Computed values

Calculations on a (110) film of CoSi2 (about 9 Å thick, with Mo for the outermost Si) with optB88-vdW yield a density of states within about 0.2 eV of the Fermi level of 0.933 states/eV per atom, a spin polarisation near the Fermi level of -7.92 % and a largest spin moment on one atom of 0.159 μB.